Computed values

According to PBEsol, Ba2BiI [P4/mmm] has a formation energy of -1.4 eV per atom.
According to PBEsol, MgPd2Ag [Fm-3m] has a formation energy of -0.4 eV per atom.
According to WC, AuCuBi2O2Se2 [P-4m2] (remark: doubtful: it includes the strain energy of another functional's geometry) has a formation energy of -0.6 eV per atom.
At the MACE-MPA-0 (machine-learned potential) level, Ti4CN [Cmmm] shows a formation energy of -1.0 eV per atom.
According to PBEsol, ordered Cd0.75Hg0.25Te [R3m] has a formation energy of -0.3 eV per atom.
At the PET-OMat-S (machine-learned potential) level, LiAcFeH6 [P3m1] shows a formation energy of -0.4 eV per atom.
At the PBEsol level, In2Au2Sn [P3m1] shows a formation energy of -0.1 eV per atom.
According to PET-OMat-S (machine-learned potential), CdHg4SeTe4 [Imm2] has a formation energy of -0.2 eV per atom.
According to PBEsol, AuScSe2 [P3m1] has a formation energy of -0.9 eV per atom.
According to PBEsol, Ni6Ga2Zn [C2/m] has a formation energy of -0.2 eV per atom.
According to rMS-RPBEl, ordered Ge0.5Si4.5C [P3m1] (remark: doubtful: it includes the strain energy of another functional's geometry) has a formation energy of 0.6 eV per atom.
According to TM, Nb2ReSe4Te2 [P3m1] (remark: doubtful: it includes the strain energy of another functional's geometry) has a formation energy of -0.6 eV per atom.
According to PBEsol, Hf4CdGaN2 [P-6m2] has a formation energy of -1.2 eV per atom.
According to r2SCAN, La4GeP2Se [Imma] has a formation energy of -1.8 eV per atom.
At the RPA@r2SCAN level, ZrSeHBr [R3m] shows a formation energy of -1.3 eV per atom.
At the HSE06 level, TlCu3Se2 [C2/m] (remark: doubtful: it includes the strain energy of another functional's geometry) shows a formation energy of -0.3 eV per atom.